DFT results

Compound, Symmetry, Method, Result
InAl3O6, No. 8, SevenNet-0 (machine-learned potential), shear modulus (Hill average) 67.32 GPa; Young's modulus (Hill average) 176.3 GPa; highest zone-centre vibration of the computed cell 775.2 cm⁻¹; Poisson's ratio (Hill average) 0.310; longitudinal speed of sound in a polycrystal 7.402 km/s; transverse speed of sound in a polycrystal 3.887 km/s
rock-salt ScN, Fm-3m, DFT (LDA), shear modulus (Hill average) 172.8 GPa; Young's modulus (Hill average) 410.8 GPa; elastic constant C11 444.5 GPa; elastic constant C12 107.4 GPa; elastic constant C44 175.7 GPa; Poisson's ratio (Hill average) 0.189
CdHgSSe, P3m1, MACE-MPA-0 (machine-learned potential), shear modulus (Hill average) 12.83 GPa; Young's modulus (Hill average) 35.02 GPa; elastic constant C11 60.04 GPa; elastic constant C12 37.16 GPa; elastic constant C13 29.89 GPa; elastic constant C33 73.61 GPa
Ga2PAs, No. 31, PET-OMAD-S (machine-learned potential), shear modulus (Hill average) 40.49 GPa; Young's modulus (Hill average) 101.8 GPa; Poisson's ratio (Hill average) 0.257; Vickers hardness (empirical estimate) 6.114 GPa; longitudinal speed of sound in a polycrystal 5.093 km/s; transverse speed of sound in a polycrystal 2.913 km/s
LaAgF4, R-3m, SevenNet-l3i5 (machine-learned potential), shear modulus (Hill average) 15.35 GPa; Young's modulus (Hill average) 42.21 GPa; elastic constant C11 108.0 GPa; elastic constant C12 51.48 GPa; elastic constant C13 36.18 GPa; elastic constant C33 66.01 GPa
Hf2N2S, P63/mmc, SevenNet-l3i5 (machine-learned potential), shear modulus (Hill average) 62.53 GPa; Young's modulus (Hill average) 166.6 GPa; elastic constant C11 266.9 GPa; elastic constant C12 158.7 GPa; elastic constant C13 101.8 GPa; elastic constant C33 245.5 GPa
ZrTa7C8, No. 10, MACE-MPA-0 (machine-learned potential), shear modulus (Hill average) 216.9 GPa; Young's modulus (Hill average) 544.3 GPa; Poisson's ratio (Hill average) 0.255
NaMg4LaBi4, No. 10, DFT-PBE, shear modulus (Hill average) 20.22 GPa; Young's modulus (Hill average) 50.75 GPa
Na2BaMgN2O8, No. 147, MACE-MPA-0+D3(BJ) (machine-learned potential), shear modulus (Hill average) 35.17 GPa; Young's modulus (Hill average) 89.60 GPa; elastic constant C11 150.8 GPa; elastic constant C12 74.19 GPa; elastic constant C13 38.11 GPa; elastic constant C33 65.02 GPa
In3GaSb4, No. 215, PET-MAD-S 1.6+D3(BJ) (machine-learned potential), shear modulus (Hill average) 21.80 GPa; Young's modulus (Hill average) 56.37 GPa; highest zone-centre vibration of the computed cell 197.3 cm⁻¹; energy of mixing from InSb and GaSb in the F-43m structure 14.10 meV/atom; Poisson's ratio (Hill average) 0.293; Vickers hardness (empirical estimate) 3.293 GPa
CrFeB8, P2/m, PET-OMat-S (machine-learned potential), shear modulus (Hill average) 213.2 GPa; Young's modulus (Hill average) 501.0 GPa; highest zone-centre vibration of the computed cell 910.5 cm⁻¹; energy of mixing from FeB4 and CrB4 in the Pnnm structure -5.583 meV/atom
Si2CSn, No. 8, PET-OMAD-S (machine-learned potential), shear modulus (Hill average) 43.55 GPa; Young's modulus (Hill average) 113.1 GPa; highest zone-centre vibration of the computed cell 707.2 cm⁻¹; Poisson's ratio (Hill average) 0.298; longitudinal speed of sound in a polycrystal 5.839 km/s; transverse speed of sound in a polycrystal 3.130 km/s